First-principles data

α-cristobalite SiO2(101) with 4.9 single silanols per nm², band of the C-H stretch of CH3 bonded to N (the lower in wavenumber of 2 such; one mode per cell) at the reacting site after the step La-O-H* + Hf(NMe2)4 → La-O-Hf(NMe2)3* + HNMe2 (earlier: LaCp3 binds at O-H and loses Cp as CpH, then H2O replaces the grafted group's Cp with OH, releasing CpH (twice)), 1.6 nm² cell by rev-vdW-DF2 (remark: not checked against measurements; other bonds also changed, which the equation doesn't show; the product may have lower forms) => IIR per cell (E ⊥ surface) 1.8 km/mol